Calculated properties

Crystal & System & Theory & Remark & Result \\
\hline
(N$_{2}$)_i in a-InGaO (In:Ga = 1:2) & at a void-edge site hosting molecular N$_{2}$ at q = 0, one N coordinated to In at 2.56 Å, the other not metal-coordinated, E$_{F}$ = E$_{C}$, N$_{2}$ gas reference & DD-PBE0 & a learned potential made the glass; not checked against measurements; without dispersion; one site in one model & E^f (q = 0) 1.87 eV \\
HCl-induced splitting of ZrF$_{3}$-OZr(OH)$_{3}$ (ZrO$_{2}$ model cluster) at its Zr–O bond under aqueous conditions & 3 additional explicit water molecules, 1 M preassociated etchant, incoming ligand binds to the metal first & PBE0-D3(BJ)/SMD//B3LYP-D4 & this method missed its lab check; the metal has fewer neighbors than in many solids, so may react far more easily than its film; the metal may hold too few waters; ωB97M-V's barriers on metals are below measured ones; forms with a further bridge, which can be much lower, were left out & ΔG‡(25 °C, largest rise from reactants or any earlier minimum, incl. off-path) 54.4 kJ/mol; log10 of the pseudo-first-order Eyring rate constant per bond in s⁻¹ at 25 °C and 1 mol/L preassociated etchant 3.3 \\